Computed values

crystal & symmetry & case & method & remark & orientationally averaged effective hole mass (harmonic average) [m_0] \\
\hline
As3Ga2In4P3 & Cm, No. 8 & uniaxially strained by -1% along [001] & DFT-PBEsol & doubtful: the gap is so narrow that the bands may be inverted & 0.062 \\